First-principles data

- RbZn4As3 (P4/mmm), -0.75% biaxial strain in the (001) plane: PET-OMat-S (machine-learned potential) lowest ω_opt(Γ) (< 0 if imaginary) 41.71 cm⁻¹
- trigonal ordered GaTe0.25Se0.5S0.25 (No. 156): SevenNet-0+D3(BJ) (machine-learned potential) lowest ω_opt(Γ) (< 0 if imaginary) 17.97 cm⁻¹
- tetragonal YScN2 (No. 123), uniaxial strain ε = -1.5% along [100]: PET-OMat-S (machine-learned potential) lowest ω_opt(Γ) (< 0 if imaginary) -140.3 cm⁻¹
- tetragonal Y2PdInPb4 (No. 123): PET-OMAD-S (machine-learned potential) lowest ω_opt(Γ) (< 0 if imaginary) 43.82 cm⁻¹
- Fe2CoPdNi4 (Pmmm): SevenNet-0 (machine-learned potential) lowest ω_opt(Γ) (< 0 if imaginary) 98.16 cm⁻¹
- rock-salt TiN (Fm-3m), +1% uniaxial strain along [001]: LDA lowest ω_opt(Γ) (< 0 if imaginary) 520.3 cm⁻¹
- L12 TiPd3 (Pm-3m): PBEsol lowest ω_opt(Γ) (< 0 if imaginary) 143.5 cm⁻¹
- rhombohedral B2NP (No. 160), (0001) in-plane biaxial strain of +1.5%: PET-OMAD-S (machine-learned potential) lowest ω_opt(Γ) (< 0 if imaginary) 291.7 cm⁻¹
- tetragonal TaGa3 (No. 139): PET-MAD-S 1.6 (machine-learned potential) lowest ω_opt(Γ) (< 0 if imaginary) 100.3 cm⁻¹
- cubic Cs3Sr (No. 221): MACE-MPA-0 (machine-learned potential) lowest ω_opt(Γ) (< 0 if imaginary) 33.25 cm⁻¹
- Y2CoO4 (I4/mmm): MACE-MPA-0 (machine-learned potential) lowest ω_opt(Γ) (< 0 if imaginary) -81.61 cm⁻¹
- BAs (boron arsenide), 2D sheet: PBE lowest ω_opt(Γ) (< 0 if imaginary) 179.6 cm⁻¹
- monoclinic WMo2N3 (No. 8): PET-MAD-S 1.6 (machine-learned potential) lowest ω_opt(Γ) (< 0 if imaginary) 102.2 cm⁻¹
- W4Mo (R-3m), -1% biaxial strain in the (0001) plane: EAM (force field) lowest ω_opt(Γ) (< 0 if imaginary) 144.5 cm⁻¹
- tetragonal ordered Si0.75Sn0.25 (No. 115), (001) in-plane biaxial strain of -1.6%: GFN1-xTB (tight binding) lowest ω_opt(Γ) (< 0 if imaginary) 70.18 cm⁻¹
- B2NAs (R3m), on the lattice of B2NP: PBEsol lowest ω_opt(Γ) (< 0 if imaginary) 203.8 cm⁻¹